First-principles data

Task: estimate the DFT (r2SCAN) result for Rh2ZnIn5 [P42/m].
Answer: bulk modulus 92 GPa

Task: estimate the DFT (r2SCAN) result for tetragonal Pd₂Mg₄Ba [P4₂/mnm].
Answer: electrons per atom (filled shells, Ba 5p) 6.0, band centre from the Fermi level (filled shells, Ba 5p) -13.69 eV, electrons per atom (filled shells, Pd 4d) 9.7 and band centre from the Fermi level (filled shells, Pd 4d) -2.94 eV